Calculated properties

orthorhombic ordered Mg0.5Cd0.5As2 in F222, superlattice period 1 + 1
functional: PET-OMat-S (machine-learned potential)
formation energy per atom: -0.17 eV atom⁻¹

monoclinic Po3TeCl4 in Cm
functional: rVV10
formation energy per atom: -0.53 eV atom⁻¹

trigonal GaAl3AsSb3 in P3m1
functional: HSE06
formation energy per atom: -0.30 eV atom⁻¹

MgZnTh2N4 in Pmm2
functional: SCAN
remark: doubtful: it includes the strain energy of another functional's geometry
formation energy per atom: -1.26 eV atom⁻¹